Calculated properties

SrBiO(BO3) [C2/m] was studied in HSE06, where its computed smallest direct gap equals 4.44 eV, its computed energy gap including spin-orbit interaction equals 3.87 eV and its computed smallest same-k valence-to-conduction gap with SOC equals 4.30 eV.
Within HSE06, Rb3Ce2CdS6 [C2/m] is found to have a computed smallest direct gap of 0.32 eV.